Calculations on Cd(Sn) in alpha-SnO in P4/nmm with HSE yield a nearest-neighbor Cd-O distance (charge state 0) of 2.31 Å and a Cd displacement from the ideal lattice site, charge state 0 of 0.09 Å.

With HSE, we obtain for Cd(La) in hexagonal La₂O₃ (remark: this charge state isn't settled) a nearest-neighbor Cd-O distance (charge state +3) of 2.11 Å and a Cd displacement from the ideal lattice site, charge state +3 of 0.39 Å.

Calculations on Cd(Cu) in cubic Cu₂O in Pn-3m with DD-RSH-CAM (remark: this charge state isn't settled) yield a nearest-neighbor Cd-O distance (charge state +1) of 2.05 Å, a Cd displacement from the ideal lattice site, charge state +1 of 0.01 Å, a nearest-neighbor Cd-O distance (charge state 0) of 2.20 Å and a Cd displacement from the ideal lattice site, charge state 0 of 0.43 Å.

Calculations on Cd(Ga) in β-Ga₂O₃ (4i site, CN = 6 (O), mean d = 2.00 Å) with DD-RSH-CAM (remark: this charge state isn't settled) yield a nearest-neighbor Cd-O distance (charge state +1) of 2.09 Å, a Cd displacement from the ideal lattice site, charge state +1 of 0.10 Å, a nearest-neighbor Cd-O distance (charge state 0) of 2.11 Å, a Cd displacement from the ideal lattice site, charge state 0 of 0.07 Å, a nearest-neighbor Cd-O distance (charge state -1) of 2.13 Å and a Cd displacement from the ideal lattice site, charge state -1 of 0.09 Å.

Calculations on Cd on Al's site in α-Al2O3 in R-3c with DD-RSH-CAM (remark: this charge state isn't settled) yield a nearest-neighbor Cd-O distance (charge state +2) of 2.03 Å, a Cd displacement from the ideal lattice site, charge state +2 of 0.36 Å, a nearest-neighbor Cd-O distance (charge state +1) of 2.02 Å, a Cd displacement from the ideal lattice site, charge state +1 of 0.27 Å, a nearest-neighbor Cd-O distance (charge state -1) of 2.04 Å and a Cd displacement from the ideal lattice site, charge state -1 of 0.28 Å.